First-principles data

| compound | space group | theory | result |
|---|---|---|---|
| cubic elpasolite Cs2NaLaBr6 | Fm-3m | HSE06 | calculated minimum vertical gap between the valence and conduction bands 5.53 eV |
| Ca2PI | R-3m | HSE06 | calculated minimum vertical gap between the valence and conduction bands 2.76 eV; calculated density 3.31 g/cm^3; ΔE vs. competing phases -58 meV per atom |
| tetragonal RhPt3Zn4 | I4/mmm | r2SCAN | shear modulus μ 59 GPa; E-modulus 160 GPa |
| Zr6Fe14Co8Zn | F-43m | r2SCAN | max. atomic moment 2.82 μB; saturation magnetic polarisation Js 1.28 T; magnitude of the spin polarization at the Fermi level 34 %; FM stabilisation energy against the most favourable competing order 175 meV per magnetic atom |